Simulation summary

When the reaction O-H* + AlEt3 → O-AlEt2* + C2H6 (first ligand exchange) on OH-functionalized amorphous InGaZnO$_{4}$ (6.9 groups/nm²) (calculated in a cell of 1.16 square nanometers) is calculated with transition-state theory on RPBE//r2SCAN+rVV10 (remark: r2SCAN+rVV10 missed its lab check on barriers; one patch of a glass that a learned potential made), the log10 of the rate constant (s⁻¹) for reaction from the adsorbed state at 100 °C is 10.0, the log10 of the rate constant (s⁻¹) for reaction from the adsorbed state at 200 °C is 10.5, the log10 of the rate constant (s⁻¹) for reaction from the adsorbed state at 300 °C is 10.9 and the log10 of the rate constant (s⁻¹) for reaction from the adsorbed state at 400 °C is 11.1. We ran DD-PBE0 on HSE06 geometries on Ti on Zr's site next to interstitial O in monoclinic ZrO2 in P21/c (charge +1, spin 1/2, about C1 symmetry, nucleus: O with 1 O at 1.35 Å, 1 Ti at 2.11 Å and 2 Zr at 2.37 to 2.42 Å, 1.35 Å from the atom with the most spin) and found that its isotropic hyperfine interaction with the oxygen-17 nucleus is -23.5 MHz, its ¹⁷O anisotropic HFCC A$_{aniso}$ (A∥ = A$_{iso}$ + 2A_aniso) is -45.6 MHz, its ¹⁷O quadrupole coupling constant is -14.7 MHz and its local spin population from Voronoi analysis is 0.240 electrons. We ran PBEsol on rescaled r2SCAN geometries on a free-standing 1.43 nm thick (11-20) film of Cu2Al3 in P-3m1 (7 atomic layers) (remark: this method missed its lab check on elements' work functions) and found that its work function is 4.52 eV. When phosphorus-doped 2H-WSe$_{2}$ (P63/mmc) at a doping level of 3.2×10²⁰ atoms/cm³ (1% Se-site substitution) (bulk layered material, ordered neutral dopants, lattice constants fixed at pristine r2SCAN+rVV10 values, SOC neglected) is calculated with LAK on r2SCAN+rVV10 geometries (remark: the same calculation in HSE06 missed its lab check), the calculated shift in band-gap energy when the undoped host is given as many holes, balanced by a uniform negative background charge is 0.001 eV. We ran HISS on a vacant O site near the interface of amorphous Al$_{2}$O$_{3}$ on bixbyite-phase In$_{2}$O$_{3}$(001) (a-Al$_{2}$O$_{3}$ side, 0.0 Å from interface 2, local coordination 2 Al + 2 In) (remark: one site in one model; one charge is only metastable; a nearby site is lower; a lower state of another sort isn't counted; includes a wider rearrangement of the stack; not converged with the cell's size; a lower structure may be missing; the same calculation in HSE06 missed its lab check) and found that its +2/+1 transition level above the VBM of bixbyite In$_{2}$O$_{3}$ is 3.67 eV. When Nb_Pt point defect in suspended monolayer 1T-PtS$_{2}$ is calculated with HSE06 (remark: such values missed their lab check), the (+/0) CTL above the VBM is 1.20 eV, the donor ionization energy (+/0) is 1.49 eV and the CTL (+1/0) w.r.t. vacuum is -5.82 eV. When O on C's site with added H near the interface of nitrided SiO2 on the polar faces of 4H-SiC (6.8 Å inside 4H-SiC at interface 1 with nitrided SiO$_{2}$ (Si face, (0001))) is calculated with r²SCAN (remark: one site in one model; the passivant doesn't stay bonded at the defect; the same calculation in HSE06 missed its lab check), the trap energy E$_{T}$ − E$_{V}$ for the +1/0 transition, with E$_{V}$ of 4H-SiC is 2.42 eV. When the reaction Ag(py)* + Cl* → Ag vacancy + AgCl(py)(g) (py = pyridine) at a top Ag atom (originally bonded to 4 Cl) on (100) facet of AgCl (simulation cell with a 1.81 nm² cross-section parallel to the surface) is calculated with RPBE//r2SCAN+rVV10 (remark: not checked against measurements; the whole slab distorted, so it may not be the real surface), the etch product desorption energy is -0.18 eV. We ran LAK on r2SCAN+rVV10 geometries on F-doped 2H-MoS$_{2}$ (P63/mmc, 6.25% of S sites substituted, 2.3×10²¹ cm⁻³) (bulk layered material, dopants in the neutral charge state, periodically repeated, pristine-host r2SCAN+rVV10 cell, Cs (m) point symmetry at the dopant site, without SOC) (remark: not checked against measurements; another form is close in energy, and other methods may prefer it) and found that its E$_{c}$(K) − E$_{CBM}$ in the undoped host is 0.039 eV and its doping-induced change in the separation of the K conduction valley from the CB minimum is -0.034 eV. When a top Sn atom (originally bonded to 6 F) carrying 2 CH3COO (the surface has 2 F fewer) on SnF4(001) (1.65 nm² cell) is calculated with r2SCAN+rVV10, the Bader charge on Sn is 2.79 e, the sum of the Bader charges of the ligands is -1.12 e, the Δz of the Sn atom (positive outward) is 0.35 angstrom, the minimum Sn-surface bond length is 2.06 angstrom and the N$_{b}$(Sn–surface), remaining is 4. When a free-standing (111) film of 6 cation layers cut from polar orthorhombic (Pca21) ZrO2 (polar axis c, with 1 × (OH⁻ added on the positive face and H⁺ added on the negative face), doped with 1 Sr for Zr and 1 O vacancy per 46 Å² cell, dopants in the outermost cation layer at the polarization's positive face) is calculated with PBEsol on r2SCAN+rVV10 geometries (remark: not checked against measurements; includes a lasting rearrangement of the host; sensitive to the arrangement of H), the vacuum-level offset of the doped film minus that of the undoped film (positively polarized surface relative to negatively polarized surface) is -0.83 eV. When the recoil ejection of Cl from the surface of reconstructed OH-terminated amorphous SiO$_{2}$ surface after OH-to-Cl exchange at 0.7 nm⁻² (T = 0 K, cell area A = 1.45 nm², E$_{recoil}$ = 6.207 eV, outward and ⊥ surface, Cl bound to 1 surface Si, height −0.81 Å relative to the topmost atom, single trajectory) is calculated with r2SCAN molecular dynamics (remark: a learned potential made the glass), the potential energy gain after 10.3 fs is 1.16 eV, the potential energy gain after 19.3 fs is 2.37 eV, the potential energy gain after 32.8 fs is 3.71 eV, the potential energy gain after 49.3 fs is 4.52 eV, the potential energy gain after 73.3 fs is 5.06 eV and the potential energy gain after 104.8 fs is 5.15 eV. We ran optB88-vdW//rev-vdW-DF2 on the fragmentation of surface-bound Co(CO)$_{3}$(NO) into surface-bound Co(CO)$_{2}$(NO) and CO on CoAl(110) with Al/Co termination and a pre-existing Co adlayer of 17.6 atoms nm⁻² (0.91 nm² of surface per periodic cell) (remark: the same calculation in rev-vdW-DF2 missed its lab check on clean surfaces' barriers; only an estimate, as no saddle converged; further bonds break past the saddle) and found that its E$_{a}$,app (from the gas-phase reactant) is -3.50 eV. We ran HSE06-D3(BJ)//r2SCAN+rVV10 on the reaction SiH4(g) + Cl* → SiH3* + HCl(g) (exchange with a surface group; the two bonds swap partners) at a surface Si atom on Cl/Si(111) (calculated in a cell of 1.15 square nanometers) (remark: not checked against measurements) and found that its binding energy of the reactant to the surface (negative if bound) is -0.18 eV, its reaction energy after byproduct desorption, relative to the separated reactants is 0.48 eV, its relative energy of the adsorbed product state before desorption (separated reactants = 0) is 0.30 eV and its E$_{des}$ of the gas-phase product is 0.18 eV. When the reaction Al(CH$_{3}$)$_{3}$* → Al(CH$_{3}$)$_{2}$* + CH$_{3}$* on Al/Cu-terminated θ-CuAl$_{2}$(101) is calculated with rev-vdW-DF2 (remark: it probably has a faster way to split), the length of the breaking Al-C bond in the transition state is 2.79 angstrom, the magnitude of the imaginary vibrational wavenumber at the saddle point, slab kept rigid is 39 cm^-1, the net atomic Bader charges summed over the adsorbate in the transition state is -0.14 e and the ΔE$_{ZPE}$‡ for the forward reaction is -0.01 eV. We ran ωB97M-V//ωB97X-D3(BJ) on the gas-phase protolysis Rh(CH2CHCHCH2)Cp + CH$_{3}$CH$_{2}$OH → Rh(CH$_{2}$CHCHCH$_{2}$)(CH$_{3}$CH$_{2}$O) + CpH (remark: this method missed its lab check on transition metals' reaction enthalpies) and found that its ΔH of reaction at 298 K is 178.1 kJ/mol, its reaction Gibbs energy Δ$_{r}$G at 100 °C and 1 bar is 173.9 kJ/mol, its reaction Gibbs energy Δ$_{r}$G at 200 °C and 1 bar is 173.5 kJ/mol, its reaction Gibbs energy Δ$_{r}$G at 300 °C and 1 bar is 173.3 kJ/mol and its reaction Gibbs energy Δ$_{r}$G at 400 °C and 1 bar is 173.2 kJ/mol. When the band of the O-H stretch of hydrogen-bonded OH bonded to two Al (the higher in wavenumber of 2 such; one mode per cell) at the reacting site after the step O-H* + O-HfCl3* → (O)2HfCl2* + HCl (earlier: HfCl4 binds at O-H and loses Cl as HCl) on α-Al$_{2}$O$_{3}$(0001) (hydroxylated, bridging OH: 15.3 nm⁻²) (cell covering 1.4 square nanometres) is calculated with PBEsol (remark: the product may have lower forms), the average length of the stretching bonds is 0.983 angstrom. We ran DLPNO-CCSD(T)/CBS//B3LYP-D4 plus ωB97M-V/SMD solvation on the aqueous cleavage of the Ge-H bond of GeH3-H by F⁻ with NH4⁺ (3 additional explicit water molecules, 1 M preassociated etchant, direct pathway without adduct formation) (remark: this method missed its lab check; ωB97M-V's barriers for Ge and SiGe are far above those from measured etch rates) and found that its activation free energy at 25 °C (largest rise from the reactants or any earlier minimum) is 163.1 kJ/mol and its common logarithm of the transition-state theory (TST) rate per bond per second with 1 molar pre-associated etchant at 25 °C is -15.8. We ran RPBE//rev-vdW-DF2 on NH$_{2}$NH adsorbate on Ir(111) predosed with 1.9 hfac per square nanometre (1.61 nm² cell, hfac: hexafluoroacetylacetonate) (remark: the same calculation in rev-vdW-DF2 missed its lab check on clean surfaces; the clean surface's cell may differ in width) and found that its change in adsorption energy relative to the clean surface (positive = weaker binding) is -0.03 eV. We ran HSE06 on a Si atom (bonded to 1 H at 1.60 Å, 1 O at 1.63 Å and 2 Si at 2.33 to 2.34 Å; bonded to the added H; 0.4 Å into the Si0.75Ge0.25 from the interface) at interstitial H (charge +1; 1.4 Å into the Si0.75Ge0.25 from the interface) in a stack of SiO2 on Si0.75Ge0.25(110) strained to Si (remark: one small model of the interface) and found that its Si IAO charge (ground state) is 0.75 e. When an O atom (bonded to 2 Ga; to 1 In and 2 Ga without the defect; 3.09 Å from the defect) at an O vacancy holding one H (charge +1; as H on metal; the missing O was bonded to 1 In and 2 Ga; nearest metals Ga at 1.6 Å, In at 2.3 Å, Ga at 2.7 Å, Ga at 2.9 Å and Ga at 3.2 Å) in amorphous In-Ga mixed oxide with a molar In-to-Ga ratio of 1:5 is calculated with r²SCAN (remark: such values missed their lab check; a learned potential made the glass; includes a lasting rearrangement of the glass), the oxygen-17 quadrupolar coupling C_Q is 5.15 MHz and the EFG asymmetry parameter η is 0.64. When Cd$_{C}$ in WC (tungsten carbide) in P$\bar{6}$m2, No. 187 is calculated with optB86b-vdW on r2SCAN geometries (remark: not checked against measurements), the solution energy of Cd relative to bulk Cd and diamond is 10.94 eV. When the reaction 1/2 AlH3(N(CH3)3)(g) + 1/2 [Cu(Me-amd)]2(g) → Cu(s) + 1/2 AlH2(Me-amd)(g) + 1/2 HMe-amd(g) + 1/2 N(CH3)3(g) (HMe-amd: N,N'-dimethylacetamidine, Me-amd: N,N'-dimethylacetamidinate) is calculated with r2SCAN+rVV10//rev-vdW-DF2 (remark: this method missed its lab check, putting depositions too far uphill), the E$_{elec}$(products) − E$_{elec}$(reactants) is -1.06 eV, the free energy change of the reaction at 200 °C, 1 bar of each gas is -1.51 eV, the free energy change of the reaction at 300 °C, 1 bar of each gas is -1.61 eV and the free energy change of the reaction at 400 °C, 1 bar of each gas is -1.71 eV. We ran r²SCAN on interstitial As in ferroelectric LiTaO3 in R3c (remark: the guest may have taken a host atom's site) and found that its d$_{NN}$(As–O) at q = +5 is 1.82 angstrom. We ran HSE06 on the (N$_{O}$–V$_{O}$) defect complex in zircon (ZrSiO$_{4}$) (lowest formation energy configuration for each q) (remark: the spin is unsure; the pair may not be bound; not checked against measurements) and found that its change in charged-state formation energy at E$_{F}$ = VBM, q = -3, hydrostatic ΔV/V = -1.5% is 126 meV, its change in charged-state formation energy at E$_{F}$ = VBM, q = -3, hydrostatic ΔV/V = +1.5% is -154 meV, its change in defect formation energy at -2% biaxial strain in the (001) plane for charge state -3, with the Fermi level at the VBM is 3 meV, its change in defect formation energy at +2% biaxial strain in the (001) plane for charge state -3, with the Fermi level at the VBM is -139 meV, its strain-induced shift in formation energy for the lowest-energy defect orientation, uniaxial stress along [100], -1% strain, q = -3, E$_{F}$ = E$_{VBM}$ is -3 meV and its strain-induced shift in formation energy for the lowest-energy defect orientation, uniaxial stress along [100], +1% strain, q = -3, E$_{F}$ = E$_{VBM}$ is -29 meV. We ran transition-state theory on r2SCAN+rVV10 on one H2O molecule in MgSiO$_{3}$ in non-crystalline form (at one cell's bottleneck, in a ring of 1 Mg, 5 Si and 6 O atoms, centred 1.23 Å from the nearest atom of the undisturbed glass, closest contact H to O 1.51 Å) (remark: not checked against measurements; a learned potential made the glass; bonds of the glass change; may hold only below about 10^-10 Pa; for the intact gas, which may also react with the glass; one of the path's saddles is unconfirmed, so the barrier may be too low; a lower path may be missing; uncertain by an order of magnitude or more; a real film may be far more permeable) and found that its log10 P at 25 °C for that cell (dilute-gas permeability P in mol/(m·s·Pa)) is -33.2. We ran r2SCAN+rVV10 on the reaction Hf(PMe3)2* + 4 F* → Hf vacancy + HfF4(PMe3)2(g) at a top Hf atom (originally bonded to 6 F; already out on the surface, 6.3 Å from its lattice site) on m-HfO$_{2}$($\bar{1}$11) fluorinated to 18.3 F per nm² (reconstructed surface, 1.31 nm² cell) (remark: not checked against measurements; a state may be metastable; the surface has many rebuilt forms, and lower ones may exist; the surface is metastable, as it has a lower form) and found that its etch product desorption energy is 4.05 eV. When the reaction Al(CH3)2Cl* → Al(CH3)Cl* + CH3* on Al/Rh-terminated RhAl(110) precovered with 15.8 Al per nm² (1.01 nm² cell) is calculated with RPBE//rev-vdW-DF2 (remark: the surface itself rearranges), the E$_{TS}$ − E$_{IS}$, with the adsorbed reactant as initial state is 0.00 eV, the E$_{a}$,app (from the gas-phase reactant) is -0.48 eV and the transition-state energy relative to that on the clean surface, both referenced to the gas phase is 0.06 eV. When the H/Mo(100) adlayer (hydrogen coverage 10.1 nm⁻²) is calculated with RPBE on rescaled rev-vdW-DF2 geometries (remark: the same calculation in rev-vdW-DF2 missed its lab check on pure metals), the average adsorption energy per H atom with respect to ½ H$_{2}$(g), negative for exothermic adsorption is -0.47 eV. We ran G0W0@ωB97X-D3(BJ)//ωB97X-D3(BJ) on gaseous CuCp(OH) (name: (cyclopentadienyl)(hydroxo)copper) (remark: not checked against measurements) and found that its BE of occupied level 7 (levels counted from the highest, degeneracies grouped) is 10.6 eV, its BE of occupied level 8 (levels counted from the highest, degeneracies grouped) is 11.3 eV, its BE of occupied level 9 (levels counted from the highest, degeneracies grouped) is 11.4 eV, its BE of occupied level 10 (levels counted from the highest, degeneracies grouped) is 11.7 eV, its BE of occupied level 11 (levels counted from the highest, degeneracies grouped) is 11.9 eV and its BE of occupied level 12 (levels counted from the highest, degeneracies grouped) is 12.2 eV. We ran r2SCAN-D4//ωB97X-D3(BJ) on the gas-phase dissociative ionization e⁻ + AsH(NEtMe)2 → As(NEtMe)2 + H⁺ + 2 e⁻ (remark: not checked against measurements) and found that its thermodynamic threshold energy at 0 K is 16.35 eV. When the (Ge$_{In}$–Mg$_{In}$) defect complex in bixbyite indium oxide (charge +1, spin 1/2, on the In site with 6 O at a mean 2.18 Å and the In site with 6 O at a mean 2.19 Å, about C1 symmetry, nucleus: Ge with 6 O at 1.91 to 1.98 Å, part of the defect, 5.12 Å from the atom with the most spin) is calculated with r2SCAN on HSE06 geometries (remark: a lower, rearranged state exists), the ⁷³Ge quadrupolar coupling constant is -11.0 MHz and the local spin population from Voronoi analysis is 0.000 electrons.